First-principles data

DFT-PBEsol gives a neutral missing Se atom (site 1 of 2) in NiPd3Se6 in R3 (relative to the pure elements, supercell of 30 atoms) a defect formation energy of 1.32 eV.